BiSb₅Se₆Te₃ in P1 was studied in optPBE-vdW, where its calculated widest gap near the Fermi level equals 0.468 eV and its calculated gap between filled and empty levels equals 0.468 eV.